MnNbO4 (Cmmm, No. 65) by DFT-PBE (remark: not the ground state) → atomic volume 11.7 Å^3/atom
B3N2P (Cm, No. 8), uniaxial [010] strain of +1.2% by DFT-PBEsol → atomic volume 7.7 Å^3/atom